DFT results

| Formula | Space group | System | Functional | Remark | Result |
|---|---|---|---|---|---|
| monoclinic ZnGaInO4 | P2/m, no. 10 | interstitial N atom, Ga and Zn ordered in rows, charge +2, spin 1/2, about Cs symmetry, nucleus: In with 6 O at 2.10 to 2.39 Å, 3.07 Å from the atom with the most spin, mean of 2 alike | PBEsol on HSE06 geometries | the sign means little, as η is near 1 | CQ(¹¹⁵In) 186 MHz |
| bixbyite In2O3 | Ia-3 | N on O's site next to N on O's site, charge +3, spin 1/2, about C1 symmetry, nucleus: In with 5 O at 2.09 to 2.20 Å and 1 N at 2.45 Å, 2.45 Å from the atom with the most spin | DD-PBE0 on HSE06 geometries | - | CQ(¹¹⁵In) 251 MHz; Voronoi spin population of the atom 0.024 electrons |